HISS run on NaLiZnO2 (No. 12), (100) face, slab thickness = 21.1 Å (remark: doubtful: it includes the strain energy of another functional's geometry) finished: surface energy = 0.5 J/m²
TM run on Cd4HgSeTe4 (Cm), (010) surface, 9.1 Å film (remark: doubtful: it includes the strain energy of another functional's geometry) finished: surface energy = 0.2 J/m²
DFT (LDA) run on Y3Sc2InN6 (No. 12), (100) face, slab thickness = 10.0 Å (remark: doubtful: it includes the strain energy of another functional's geometry) finished: surface energy = 2.6 J/m²
HSE03 run on TiTaNbRu3 (No. 99), (110) face, slab thickness = 8.6 Å (remark: doubtful: it includes the strain energy of another functional's geometry) finished: surface energy = 2.6 J/m²
DFT-r2SCAN run on bcc sodium, (111) face, slab thickness = 19.3 Å finished: surface energy = 0.3 J/m²; vs experiment: Na (bcc, Im-3m): mean surface energy 0.273 J/m² (polycrystal, ultrasonic measurement)
DFT-PBEsol run on TiIr3 (No. 194), (10-11) face, slab thickness = 9.6 Å finished: surface energy = 3.2 J/m²
DFT (LDA) run on Sr2PdCuAs2 (No. 187), (11-20) face, slab thickness = 6.3 Å (remark: doubtful: it includes the strain energy of another functional's geometry) finished: surface energy = 1.2 J/m²
SevenNet-0 (machine-learned potential) run on RbMgBi (No. 129), (100) face, slab thickness = 12.4 Å finished: surface energy = 0.3 J/m²
PET-OMat-S (machine-learned potential) run on calcium peroxide (CaO2) (No. 33), (010) face, slab thickness = 3.6 Å finished: surface energy = 0.9 J/m²
DFT-PBEsol run on Sm-type lithium metal, (0001) face, slab thickness = 5.0 Å finished: surface energy = 0.5 J/m²
PET-OMAD-S (machine-learned potential) run on Ge2Si7C (No. 160), (11-20) face, slab thickness = 5.6 Å finished: surface energy = 1.0 J/m²
DFT-HSE06 run on Be2Zr (No. 191), (10-11) face, slab thickness = 9.2 Å (remark: doubtful: it includes the strain energy of another functional's geometry) finished: surface energy = 1.9 J/m²
DFT-PBEsol run on LiTl2TiCl6 (No. 148), (10-10) face, slab thickness = 8.0 Å finished: surface energy = 0.2 J/m²
DFT-r2SCAN run on W2RuIr4Cu (No. 156), (11-20) face, slab thickness = 4.1 Å finished: surface energy = 3.0 J/m²
DFT-HSE06 run on CdZnS2 (No. 26), (110) face, slab thickness = 3.4 Å finished: surface energy = 0.3 J/m²
DFT-PBEsol run on TlCNS (No. 57), (010) face, slab thickness = 16.7 Å finished: surface energy = 0.1 J/m²
WC run on ScAuZnIn (No. 216), (110) face, slab thickness = 11.7 Å (remark: doubtful: it includes the strain energy of another functional's geometry) finished: surface energy = 1.0 J/m²
r2SCAN+D3(BJ)-ATM run on V5Al (No. 65), (100) face, slab thickness = 6.4 Å finished: surface energy = 2.9 J/m²
DFT-r2SCAN run on HfTa2N (No. 129), (100) face, slab thickness = 9.8 Å finished: surface energy = 2.6 J/m²
r2SCAN+D3(BJ) run on KLiRhF6 (P312), (11-20) surface, 10.5 Å film (remark: doubtful: it includes the strain energy of another functional's geometry) finished: surface energy = 0.9 J/m²
DFT-PBEsol run on CsKO (No. 12), (001) face, slab thickness = 6.8 Å finished: surface energy = 0.2 J/m²
DFT-PBEsol run on Au6AgSn8 (R-3), (11-20) surface, 8.1 Å film finished: surface energy = 0.6 J/m²
r2SCAN+SOC run on Ce2N2Se (No. 164), (11-20) face, slab thickness = 5.8 Å (remark: doubtful: it includes the strain energy of another functional's geometry) finished: surface energy = 1.1 J/m²
DFT-r2SCAN run on HfAg4Zn5 (No. 123), (110) face, slab thickness = 4.3 Å finished: surface energy = 1.1 J/m²